calcium pyrotantalate [Fd-3m], Pt<sub>Ca</sub> center, 1 in every 8 substituted | HSE06 (remark: doubtful: the run may have ended in a false, metastable or unconverged electronic or spin state) | calculated widest gap near the Fermi level: 0.933 eV | calculated gap between filled and empty levels: 0.000 eV | largest spin moment on one atom: 1.360 μB